Calculated properties

| compound | space group | case | functional | remark | result |
|---|---|---|---|---|---|
| amorphous In-Ga-Zn-O (In:Ga:Zn = 3:1:1) | - | In atom (bonded to 5 O; 3.90 Å from the defect) at interstitial H (charge -1; as H on metal; nearest metals Zn at 1.6 Å, In at 1.9 Å, In at 3.0 Å, In at 3.4 Å and In at 3.5 Å) | r²SCAN | such values missed their lab check, which had only other elements; a learned potential made the glass; usually not the lowest form at this charge | quadrupole coupling C_Q of ¹¹⁵In 196 MHz; field-gradient asymmetry η 0.56 |
| amorphous In-Ga-Zn-O (In:Ga:Zn = 5:1:3) | - | O atom (neighbours Zn at 2.03 Å (which has 5 O), Zn at 2.06 Å (5 O), In at 2.08 Å (5 O), In at 2.32 Å (5 O)), defect-free, melt-quenched sample 6, broadened by 1 eV, energy scale aligned to the experimental peak of ZnO | r²SCAN with a full core hole | such values missed their lab check; a learned potential made the glass | peak energy of the O K-edge absorption (5th of 5 peaks) 544.6 eV |
| unsupported (-101) nanosheet comprising 8 cationic layers of m-Hf0.5Zr0.5O2 (P21/c) | - | Hf and Zr on alternating planes, each surface covered with 1 NH3 per 35 Å² cell | r²SCAN+rVV10 | not checked against measurements; sensitive to the arrangement of H; the k-mesh can miss a band edge | electron affinity (from the bulk band edge, mean of both faces) 1.35 eV |
| reaction AlH(CH3)2* → Al(CH3)2* + H* on Al-terminated θ-CuAl2(001) precovered with 2.2 hfac per nm² | - | 1.83 nm² cell, hfac: hexafluoroacetylacetonate | optB88-vdW//rev-vdW-DF2 | the same calculation in rev-vdW-DF2 missed its lab check on clean surfaces' barriers; the layer rearranges into a lower form than its reference; the layer has a lower arrangement that the search missed; counts from the reactant's rearranged layer; the search may have missed a lower arrangement of the layer | activation barrier from the adsorbed reactant 0.59 eV; reverse activation barrier from the separately adsorbed products 0.30 eV |
| AlCl2 adsorbed on the (10-11) facet of Ni2Al3 with Al as the terminating layer | - | - | rev-vdW-DF2 | this method missed its lab check | formation energy (against Al(s), HCl(g) and H2(g)) -3.40 eV |
| HCOOH* dissociation to HCOO* and H* on the Ir(211) surface at a Cp precoverage of 1.6 nm⁻² | - | in-plane cell area 1.82 nm² | rev-vdW-DF2 | not checked against measurements | reaction energy (each species adsorbed separately) -1.21 eV |
| shorted metal-ferroelectric-metal structure of Pca2_1 Hf0.5Zr0.5O2(001) with Mo(110) as top and bottom electrodes | - | thickness 8 cation planes, ordered alloy, bcc Mo electrodes strained onto the film, abrupt single-domain, P with respect to cubic fluorite, top interface with its first electrode layer replaced by Pt, P directed toward the top | LDA on r²SCAN+rVV10 geometries | the same calculation in HSE06 missed its lab check; an electrode reconstructed | electron barrier (interface that the polarization points away from) 1.50 eV; electron barrier (interface that the polarization points toward) 2.80 eV; hole barrier (interface that the polarization points away from) 2.54 eV; hole barrier (interface that the polarization points toward) 1.24 eV |
| wurtzite GaN | P63mc | In on Ga's site next to a vacancy of Ga, charge -1, spin 1, about Cs symmetry, nucleus: In with 4 N at 2.04 to 2.19 Å, part of the defect, 4.57 Å from the atom with the most spin | PBEsol on HSE06 geometries | the isotropic part lacks core polarization | isotropic ¹¹⁵In hyperfine coupling a -25.7 MHz; axial ¹¹⁵In hyperfine coupling b (A∥ = a + 2b) 2.23 MHz |
| GaAs | - | complex formed by a vacancy on the arsenic sublattice and a sulfur substitutional on arsenic (VAs–SAs), total spin moment of 0 μB in the +2 charge state and 1 μB in the +1 charge state | r²SCAN | one charge is never the lowest (negative U); the pair isn't bound at some charges; such values missed their lab check | relaxation energy (charge +2, from the geometry of charge +1) 0.54 eV; relaxation energy (charge +1, from the geometry of charge +2) 0.50 eV |
| theta-Al2O3 | - | complex formed by a vacancy on the aluminum sublattice and a hafnium substitutional on aluminum (VAl–HfAl), charge +1, spin 3/2, on the Al site with 4 O at a mean 1.77 Å and the Al site with 4 O at a mean 1.77 Å, about Cs symmetry, nucleus: Hf with 6 O at 1.98 to 2.16 Å, part of the defect, 3.41 Å from the atom with the most spin | PBEsol on HSE06 geometries | the ground state is unsure | net spin on the atom (in its Voronoi cell) -0.006 electrons |
| baddeleyite-type HfO2 | - | complex formed by a tantalum substitutional on hafnium and a barium substitutional on hafnium (TaHf–BaHf), charge 0, spin 1/2, about C1 symmetry, nucleus: O with 3 Hf at 2.05 to 2.12 Å, 2.67 Å from the atom with the most spin | HSE | this charge is never the stable one | net p spin on the atom (in its PAW sphere) 0.019 electrons |
| AlSb | F-43m | B on Al's site, neutral | r²SCAN + T-matrix | not checked against measurements | lowest resonant phonon-scattering frequency (sharp or broad, from the scattering phase shifts) 3.1 THz |